First-principles data

LAK on r2SCAN geometries run on Zn-doped GaP (F-43m, 6.25% of Ga sites substituted, 1.5×10²¹ cm⁻³), periodic charge-neutral doping, pristine r2SCAN lattice constants, SOC not included (remark: the same calculation in HSE06 missed its lab check) finished: theoretical dopant-induced band-gap change ΔEg between host-derived band edges = -0.031 eV
HSE06 on r2SCAN geometries run on GaAlAs2 (P-4m2) with Cd on 6.25% of the Al sites (6.8×10²⁰ cm⁻³), ordered alloy, periodic array of neutral dopants, at the undoped r2SCAN lattice, no spin-orbit coupling (remark: this method missed its lab check) finished: theoretical dopant-induced band-gap change ΔEg between host-derived band edges = -0.108 eV
r²SCAN run on P63mc 4H-SiC with 0.781% substitution of C by Te (3.8×10²⁰ cm⁻³), q = 0 dopants repeated periodically, hexagonal site bonded to 4 Si, r2SCAN lattice constants of the undoped host, Cₛ site symmetry, spin-orbit omitted (remark: not checked against measurements; another form is close in energy, and other methods may prefer it; other states lie between the host-like edges) finished: theoretical dopant-induced band-gap change ΔEg between host-derived band edges = -0.048 eV
LAK on r2SCAN geometries run on InP (F-43m) with Tl on 3.12% of the In sites (6.1×10²⁰ cm⁻³), periodic array of neutral dopants, at the undoped r2SCAN+rVV10 lattice, no spin-orbit coupling (remark: the same calculation in HSE06 missed its lab check) finished: theoretical dopant-induced band-gap change ΔEg between host-derived band edges = -0.084 eV